First-principles data

With r²SCAN, we obtain for cubic ZrCuAgAl [No. 216] a ⟨q_Bader⟩(Zr) of 1.51 e, a ⟨q_Bader⟩(Cu) of -0.95 e, a ⟨q_Bader⟩(Ag) of -1.31 e and a ⟨q_Bader⟩(Al) of 0.75 e.

Calculations on orthorhombic ZrGaGe [No. 63] with r²SCAN yield a ⟨q_Bader⟩(Zr) of 1.38 e, a ⟨q_Bader⟩(Ga) of -0.39 e and a ⟨q_Bader⟩(Ge) of -0.99 e.

With r²SCAN, we obtain for tetragonal LaCoZnGa2 [No. 123] a ⟨q_Bader⟩(La) of 1.34 e, a ⟨q_Bader⟩(Co) of -0.61 e, a ⟨q_Bader⟩(Zn) of -0.16 e and a ⟨q_Bader⟩(Ga) of -0.29 e.

Calculations on Ti4InC3 [P63/mmc] with r²SCAN yield a ⟨q_Bader⟩(Ti) of 1.64 e, a ⟨q_Bader⟩(In) of -0.80 e and a ⟨q_Bader⟩(C) of -1.92 e.

With r2SCAN+U, we obtain for elpasolite Cs2LiUCl6 a ⟨q_Bader⟩(Cs) of 0.89 e, a ⟨q_Bader⟩(Li) of 0.92 e, a ⟨q_Bader⟩(U) of 2.10 e and a ⟨q_Bader⟩(Cl) of -0.80 e.

Calculations on tetragonal Ag5ZnF8 [No. 82] with r²SCAN yield a ⟨q_Bader⟩(Ag) of 0.86 e, a ⟨q_Bader⟩(Zn) of 1.51 e and a ⟨q_Bader⟩(F) of -0.73 e.

Calculations on tetragonal MgGa2SiAs4 [No. 121] with r²SCAN yield a ⟨q_Bader⟩(Mg) of 1.59 e, a ⟨q_Bader⟩(Ga) of 0.76 e, a ⟨q_Bader⟩(Si) of 1.39 e and a ⟨q_Bader⟩(As) of -1.13 e.

With r²SCAN, we obtain for tetragonal La2CrIr3As4 [No. 115] a ⟨q_Bader⟩(La) of 1.60 e, a ⟨q_Bader⟩(Cr) of 0.79 e, a ⟨q_Bader⟩(Ir) of -0.87 e and a ⟨q_Bader⟩(As) of -0.34 e.

With r²SCAN, we obtain for monoclinic TiMn2As4 [No. 12] a ⟨q_Bader⟩(Ti) of 1.47 e, a ⟨q_Bader⟩(Mn) of 0.79 e and a ⟨q_Bader⟩(As) of -0.76 e.

Calculations on Ra3SrZn2W2O12 [R3m] with r²SCAN yield a ⟨q_Bader⟩(Ra) of 1.64 e, a ⟨q_Bader⟩(Sr) of 1.67 e, a ⟨q_Bader⟩(Zn) of 1.39 e, a ⟨q_Bader⟩(W) of 3.07 e and a ⟨q_Bader⟩(O) of -1.29 e.

With r²SCAN, we obtain for tetragonal Y2Pt9Ge [No. 123] a ⟨q_Bader⟩(Y) of 1.81 e, a ⟨q_Bader⟩(Pt) of -0.49 e and a ⟨q_Bader⟩(Ge) of 0.81 e.

Calculations on triclinic C17H16O2 [No. 2] with r2SCAN+rVV10 yield a ⟨q_Bader⟩(C) of 0.09 e, a ⟨q_Bader⟩(H) of 0.05 e and a ⟨q_Bader⟩(O) of -1.18 e.

Calculations on Cs2NbNiS4 [Fddd] with r2SCAN+rVV10 yield a ⟨q_Bader⟩(Cs) of 0.82 e, a ⟨q_Bader⟩(Ni) of 0.52 e, a ⟨q_Bader⟩(Nb) of 1.80 e and a ⟨q_Bader⟩(S) of -0.99 e.

With r²SCAN, we obtain for tetragonal Fe2Co5Ir [No. 139] a ⟨q_Bader⟩(Fe) of 0.29 e, a ⟨q_Bader⟩(Co) of 0.06 e and a ⟨q_Bader⟩(Ir) of -0.90 e.

With r²SCAN, we obtain for Cu3FeCr8Se16 [P-4m2] a ⟨q_Bader⟩(Cu) of 0.50 e, a ⟨q_Bader⟩(Fe) of 1.06 e, a ⟨q_Bader⟩(Cr) of 1.25 e and a ⟨q_Bader⟩(Se) of -0.78 e.

With r²SCAN, we obtain for tetragonal La2ScIr4Ge3 [No. 115] a ⟨q_Bader⟩(La) of 1.60 e, a ⟨q_Bader⟩(Sc) of 1.52 e, a ⟨q_Bader⟩(Ir) of -1.24 e and a ⟨q_Bader⟩(Ge) of 0.08 e.

Calculations on V4MoMn5 [P4/mmm] with r²SCAN yield a ⟨q_Bader⟩(V) of 0.60 e, a ⟨q_Bader⟩(Mo) of -0.07 e and a ⟨q_Bader⟩(Mn) of -0.47 e.

Calculations on monoclinic Ag2GeF7 [No. 15] with r²SCAN yield a ⟨q_Bader⟩(Ag) of 1.08 e, a ⟨q_Bader⟩(Ge) of 2.78 e and a ⟨q_Bader⟩(F) of -0.71 e.

Calculations on cubic PbTiO3 [Pm-3m] with r²SCAN yield a ⟨q_Bader⟩(Pb) of 1.45 e, a ⟨q_Bader⟩(Ti) of 2.35 e and a ⟨q_Bader⟩(O) of -1.27 e.

Calculations on cubic TiNiRhIn [No. 216] with r²SCAN yield a ⟨q_Bader⟩(Ti) of 1.45 e, a ⟨q_Bader⟩(Ni) of -0.50 e, a ⟨q_Bader⟩(Rh) of -1.26 e and a ⟨q_Bader⟩(In) of 0.31 e.

Calculations on monoclinic C12H14O7 [No. 4] with r2SCAN+rVV10 yield a ⟨q_Bader⟩(C) of 0.60 e, a ⟨q_Bader⟩(H) of 0.07 e and a ⟨q_Bader⟩(O) of -1.16 e.

Calculations on tetragonal CoRhIr2 [No. 139] with r²SCAN yield a ⟨q_Bader⟩(Co) of 0.57 e, a ⟨q_Bader⟩(Rh) of 0.00 e and a ⟨q_Bader⟩(Ir) of -0.29 e.

Calculations on monoclinic Sc2Ir3Al9 [No. 15] with r²SCAN yield a ⟨q_Bader⟩(Sc) of 1.50 e, a ⟨q_Bader⟩(Ir) of -5.30 e and a ⟨q_Bader⟩(Al) of 1.43 e.

With r2SCAN+rVV10, we obtain for Mg2Ga2SeS4 [P-3m1] a ⟨q_Bader⟩(Mg) of 1.69 e, a ⟨q_Bader⟩(Ga) of 1.31 e, a ⟨q_Bader⟩(Se) of -1.63 e and a ⟨q_Bader⟩(S) of -1.09 e.